{"compound": "Y₅Ge₂O₁₂(111̄) surface", "space_group": "C2/m", "method": "DFT-r2SCAN", "work function [eV]": 5.91}